{"formula": "grain-boundary F in fcc Cu, S11 (113)[1-10] symmetric tilt boundary", "case": "solute on the Cu site 1.2 Å away from the interface plane, boundary area of 0.85 nm² per solute atom", "xc": "r²SCAN", "remark": "this method missed its lab check", "E_seg vs. substitutional solute in bulk Cu (E_seg < 0: segregation favored) [eV]": -0.47}